Simulation summary

Formula; Symmetry; Case; Theory; Result
tetragonal AlNiPt2Co2; P4mm, no. 99; -; DFT-PBEsol; net moment 0.51 μB per atom
tetragonal Bi2MgSrNa2; P-4m2, no. 115; -; DFT-r2SCAN; energy of formation -0.57 eV per atom
VWRhPt; Pmmm; -; DFT-HSE06; "transverse speed of sound in a polycrystal 3.309 km/s; elastic Debye temperature 453.1 K"
trigonal Zn3BeS3Te; P3m1, no. 156; -; DFT-r2SCAN; hole mass (harmonic mean over directions) 0.319 m_e
rhombohedral Al3GaInAs5; R3m, no. 160; -; PET-MAD-S 1.6 (machine-learned potential); "elastic constant C44 32.37 GPa; Poisson's ratio (Hill average) 0.261; Vickers hardness (empirical estimate) 5.523 GPa; longitudinal speed of sound in a polycrystal 5.046 km/s; transverse speed of sound in a polycrystal 2.871 km/s; elastic Debye temperature 329.6 K"
CsKRb2Li4Te4; I4mm; -; DFT-r2SCAN; "lattice constant a 7.010 Å; lattice constant c 16.04 Å; density 3.712 g/cm³; mean distance to the nearest neighbour 3.138 Å"
orthorhombic Cd2Ca2SiGe; Imma, no. 74; -; DFT (LDA); energy of mixing from CaCdGe and CaCdSi in the P4/nmm structure 0.155 meV/atom
tetragonal IrPtSi; P4/nmm, no. 129; in the unit cell of PtNiSi; HISS+SOC; calculated band gap 0.00 eV